Computed values

According to PBEsol, a sheet of In7GaSe8 (remark: doubtful) has a conduction band minimum below the vacuum level of 4.31 eV.

According to r²SCAN, the Ca3N2 (11-20) surface [P-3m1, trigonal] (9.6 Å film) has a conduction band minimum below the vacuum level of 1.97 eV.

According to r2SCAN+D3(BJ)-ATM+SOC, the (110) surface of ZnPo [F-43m] (6.7 Å film) has a conduction band minimum below the vacuum level of 3.52 eV.

At the PBEsol level, the LuNbO4 (001) surface [C2/m, monoclinic] (20.2 Å film) shows a conduction band minimum below the vacuum level of 4.53 eV.